Calculated properties

## monoclinic CdGeS2 in Pm
PBEsol results
ΔH_mix relative to GeS (R3m) and CdS (R3m): -6.392 meV/atom